DFT results

Task: estimate the r²SCAN result for an In atom (bonded to 5 O; 3.30 Å from the defect) at interstitial H (charge -1; as H on metal; nearest metals Ga at 1.5 Å and In at 3.3 Å) in low-density amorphous structure of InGaZnO₄ at 4.75 grams per cubic centimetre (remark: such values missed their lab check, which had only other elements; a learned potential made the glass; usually not the lowest form at this charge).
Answer: ¹¹⁵In C_Q -185 MHz and asymmetry parameter of the nuclear quadrupole interaction 0.47